Simulation summary

| Formula | Symmetry | Method | Remark | E<sub>mix</sub> (ref. Nb<sub>3</sub>Al and Nb<sub>3</sub>Sn, both Pm-3n) [meV/atom] |
|---|---|---|---|---|
| SnAlNb<sub>6</sub> | Pm-3 | r2SCAN+rVV10 | doubtful: the cell and its end members may not have kept one structure | 6.289 |